Compound & Case & Theory & Remark & Result \\
\hline
Ga-Zn-O in the amorphous phase (Ga:Zn at. ratio 2:1) & Ga atom (bonded to 4 O; 3.49 Å from the defect) at an O vacancy with one H 2.6 Å away (charge -1; as H on metal; the missing O was bonded to 3 Ga; the metals nearest to the vacant site are Ga at 1.4 Å, Ga at 1.6 Å, Ga at 2.2 Å, Ga at 3.4 Å and Zn at 3.4 Å) & LAK on r2SCAN geometries & such values missed their lab check; a learned potential made the glass; metals trap two of the electrons; the sign means little, as η is near 1 & quadrupole coupling C_Q of ⁷¹Ga -26.4 MHz \\
In-Ga-O in the amorphous phase (In:Ga at. ratio 1:5) & Ga atom (bonded to 4 O; 3.94 Å from the defect) at an O vacancy holding one H (charge -1; as H on metal; the missing O was bonded to 4 Ga; nearest metals Ga at 1.4 Å, Ga at 1.8 Å, Ga at 2.3 Å, Ga at 2.5 Å and Ga at 3.3 Å) & HSE06 on r2SCAN geometries & such values missed their lab check; a learned potential made the glass; it may ionize in a larger cell; metals trap two of the electrons, and in HSE06 such forms are almost never as stable as charge +1; the sign means little, as η is near 1 & quadrupole coupling C_Q of ⁷¹Ga -17.9 MHz \\
amorphous 1:4:1 indium-gallium-zinc oxide & Ga atom (bonded to 5 O; 2.74 Å from the defect) at interstitial H (charge -1; as a hydroxyl; nearest metals Ga at 2.3 Å, Ga at 2.5 Å, Ga at 2.5 Å, Ga at 2.6 Å and Ga at 2.7 Å) & r2SCAN meta-GGA & such values missed their lab check; a learned potential made the glass; it may ionize in a larger cell; metals trap two of the electrons, and in HSE06 such forms are almost never as stable as charge +1 & quadrupole coupling C_Q of ⁷¹Ga -12.0 MHz; field-gradient asymmetry η 0.60 \\
Ga-Zn-O in the amorphous phase (Ga:Zn at. ratio 5:1) & Ga atom (bonded to 4 O; 3.45 Å from the defect) at an O vacancy holding two H (charge 0; as two H on metals; the missing O was bonded to 3 Ga; nearest metals Ga at 1.7 Å, Ga at 1.9 Å, Ga at 2.1 Å, Zn at 2.9 Å and Ga at 3.0 Å) & LAK on r2SCAN geometries & such values missed their lab check; a learned potential made the glass & quadrupole coupling C_Q of ⁷¹Ga 19.3 MHz \\